Compound & Space group & Functional & Remark & Result \\
\hline
trigonal N2H8TiF6 & P-3m1 & r2SCAN+rVV10 & - & electron mass (in the ab plane) 24 m_e \\
Y2CoGe4 & Amm2 & DFT-r2SCAN & - & resistivity times mean free path along worst axis 43.6 ×10⁻¹⁶ Ω m² \\
monoclinic V2Tl3KCl9 & C2/m & DFT-HSE06 & - & calculated band gap 0.3 eV \\
orthorhombic Dy2SiO4Se & Pbcm & r2SCAN shifted to the HSE06 gap & 4f levels left out & onset of direct absorption at 1 per μm 3.81 eV; calculated onset above band gap 0.09 eV; onset of direct absorption at 10 per μm 3.95 eV; direct absorption at 589 nm 0.00 per μm; efficiency of an ideal solar cell 0.5 μm thick by direct absorption 0.3 % \\
monoclinic Ag2PdBa4 & C2/m & DFT-r2SCAN & - & nearest neighbours (Ag–Ag) 2.89 Å; nearest neighbours (Ba–Pd) 3.17 Å \\
monoclinic Pu2NpCs2S6 & C2/m & r2SCAN+rVV10 & - & hole mass (along b) 8.4 m_e; hole mass (along a) 18 m_e \\
tetragonal Cu4La5P4O4Cl2 & I4/mmm & DFT-r2SCAN & - & field gradient Vzz (Cu) -4.85 ×10²¹ V/m²; field gradient's asymmetry (Cu) 0.47; quadrupole coupling size (Cu) 25.8 MHz; highest NQR line (Cu) 13.4 MHz; field gradient Vzz (O) 0.65 ×10²¹ V/m²; field gradient's asymmetry (O) 0.43 \\
cubic BiGaZn & F-43m & DFT-r2SCAN & - & mean Bader basin volume (Zn) 16.9 Å³; mean Bader basin volume (Ga) 22.5 Å³; mean Bader basin volume (Bi) 33.0 Å³ \\